According to r2SCAN+rVV10, the reaction OctSH → C8H17S* + H* (by C-H scission; OctSH = 1-octanethiol) on bare Ru(0001) surface (lateral cell area: 1.57 nm²) (remark: this method missed its lab check on barriers) has a saddle-point energy relative to the isolated reactants of -1.96 eV.
According to optB88-vdW//r2SCAN+rVV10, the reaction N-H* + Ge2H6 → N-GeH2(GeH3)* + H2 on non-crystalline Si₃N₄ with 4.3 surface NH₂ and 4.3 surface NH per square nanometer (lateral cell area: 1.16 nm²) (remark: not checked against measurements; its edge-sharing tetrahedra may be unusually reactive; one patch of a glass that a learned potential made; the slab has a lower form) has a reaction energy from the separated reactants to the adsorbed products of -0.33 eV, a ΔE, separated reactants → separated products of -0.19 eV and a byproduct desorption energy, E_des of 0.14 eV.
According to transition-state theory on r2SCAN+rVV10, the reaction Hf-O + HF → Hf-F + H-O of one molecule with one Hf-O bond in Hf₂Si₂O₅N₂ in the amorphous state (one site chosen for a low TS energy: bond length 2.04 Å, Hf under attack bound to 2 N and 3 O, departing O bound to 3 Hf at 100° and 143° from the bond) (remark: not checked against measurements; a learned potential made the glass; may be several orders of magnitude too high; the search is unsure in glasses with a metal; rough, as the saddle's unstable mode wasn't resolved; the attacked bond doesn't fully break; no tunnelling or back reaction) has a log10 of the first-order rate constant in s⁻¹ at 25 °C for a molecule adjacent to the bond of 10.8 and a log10 of the reaction rate per bond in s⁻¹ at 25 °C, in equilibrium with the gas at 1 bar of 10.8.
According to PBEsol, Hf₀.₅Zr₀.₅O₂ + 3.12 at.% Ca (cation basis), orthorhombic Pbca, antipolar, with 1.56% of O sites empty to balance the dopant charge (epitaxially strained to the (001) plane of the polar phase at +3% biaxial strain, in its own lowest-energy orientation, single Zr₁₆Hf₁₅CaO₆₃ SQS) (remark: not checked against measurements) has a shortest cell edge in the pseudocubic setting of 4.898 angstrom, a pseudocubic lattice parameter b_pc, with a_pc ≤ b_pc ≤ c_pc of 5.190 angstrom and a longest pseudocubic lattice parameter of 5.402 angstrom.